Calculated properties

Compound, Space group, Theory, Result
AuCa5Ga4, #123, r2SCAN, nearest-neighbour Ca–Au distance 3.13 angstrom; nearest-neighbour Ca–Ga distance 3.13 angstrom
Cs2NiO2, I4/mmm, r²SCAN+U+rVV10, nearest-neighbour Ni–O distance 1.69 angstrom; nearest-neighbour Cs–O distance 3.02 angstrom
B2S3, Cc, r2SCAN, nearest-neighbour B–S distance 1.85 angstrom
SrAu4Cd2, I4/mmm, r2SCAN, minimum Cd–Cd interatomic distance 2.80 angstrom; minimum Au–Au interatomic distance 2.82 angstrom; nearest-neighbour Sr–Au distance 3.14 angstrom
Ba2Cu2O6Rh, #166, r2SCAN, nearest-neighbour Cu–O distance 1.82 angstrom; nearest-neighbour Rh–O distance 2.00 angstrom; nearest-neighbour Ba–O distance 2.74 angstrom
FeOTe, Cmmm, r2SCAN, nearest-neighbour Fe–O distance 1.93 angstrom; nearest-neighbour Fe–Te distance 2.93 angstrom
AgAlF6Fr2, #225, r2SCAN, nearest-neighbour Al–F distance 1.83 angstrom; nearest-neighbour Ag–F distance 2.57 angstrom; nearest-neighbour Fr–F distance 3.14 angstrom
C4Hf5O, #12, r2SCAN, nearest-neighbour Hf–C distance 2.24 angstrom; nearest-neighbour Hf–O distance 2.37 angstrom
Co3N5Sr3, #2, r2SCAN, nearest-neighbour Co–N distance 1.84 angstrom; nearest-neighbour Sr–N distance 2.46 angstrom
CoCuGeNi, #216, r2SCAN, nearest-neighbour Co–Cu distance 2.46 angstrom; nearest-neighbour Co–Ge distance 2.46 angstrom; nearest-neighbour Ni–Cu distance 2.46 angstrom
BrClNp2O2, #99, r²SCAN+U, nearest-neighbour Np–O distance 2.36 angstrom; nearest-neighbour Np–Cl distance 3.14 angstrom; nearest-neighbour Np–Br distance 3.23 angstrom
Al4Co5Ge, #123, r2SCAN, nearest-neighbour Co–Ge distance 2.43 angstrom; nearest-neighbour Co–Al distance 2.44 angstrom
Mn4MoNb5, #123, r2SCAN, nearest-neighbour Nb–Mn distance 2.65 angstrom; nearest-neighbour Nb–Mo distance 2.73 angstrom
Cu2HfIn3NiZr2, #38, r2SCAN, nearest-neighbour Cu–In distance 2.58 angstrom; nearest-neighbour Ni–In distance 2.65 angstrom; nearest-neighbour Hf–Ni distance 2.76 angstrom; nearest-neighbour Zr–Ni distance 2.81 angstrom
Co4Sc3Ta, #123, r2SCAN, nearest-neighbour Ta–Co distance 2.61 angstrom; nearest-neighbour Sc–Co distance 2.68 angstrom
As4Hf3Rh4, #6, r2SCAN, nearest-neighbour Rh–As distance 2.42 angstrom; nearest-neighbour Hf–As distance 2.65 angstrom